Simulation summary

formula  theory  remark  total thermal conductivity (100 K) [W/(m K)]  total thermal conductivity (150 K) [W/(m K)]  total thermal conductivity (200 K) [W/(m K)]  total thermal conductivity (250 K) [W/(m K)]  total thermal conductivity (400 K) [W/(m K)]  total thermal conductivity (500 K) [W/(m K)]
a-Zr₇₃W₂₇ (at.%)  r2SCAN  a learned potential made the glass; this method failed its lab check  2.18  3.10  3.99  4.87  7.53  9.31
a-W₆₈Si₃₂ (at.%)  r2SCAN  a learned potential made the glass; this method failed its lab check  1.87  2.64  3.38  4.11  6.23  7.65